Simulation summary

[HSE] BaNd2S4 in Pnma: E_f = -2.35 eV/atom